Simulation summary

With r2SCAN on HSE06 geometries, we obtain for a complex of a Ta substitutional on Hf and an interstitial H atom ($\mathrm{Ta_{Hf}}$–$\mathrm{H_{i}}$) in m-HfO$_2$ (charge -1, spin 1/2, about C1 symmetry, nucleus: Ta with 1 H at 1.79 Å and 7 O at 2.07 to 2.31 Å, part of the defect and with the most spin) (remark: transition-metal guests' couplings missed their lab check; the orbital term is left out, and may be large; the isotropic part lacks core polarization; in a test radical the isotropic part was over 25% off the all-electron value) an axial ¹⁸¹Ta hyperfine coupling b (A∥ = a + 2b) of -57.7 MHz.

Calculations on a complex of a Ga substitutional on Sn and a Ta substitutional on Sn ($\mathrm{Ga_{Sn}}$–$\mathrm{Ta_{Sn}}$) in tetragonal rutile SnO$_2$ (charge +1, spin 1/2, about Cs symmetry, nucleus: Ta with 6 O at 1.90 to 2.06 Å, part of the defect, 4.83 Å from the atom with the most spin) with r2SCAN on HSE06 geometries (remark: transition-metal guests' couplings missed their lab check; the isotropic part lacks core polarization; in a test radical the isotropic part was over 25% off the all-electron value) yield an axial ¹⁸¹Ta hyperfine coupling b (A∥ = a + 2b) of 0.07 MHz.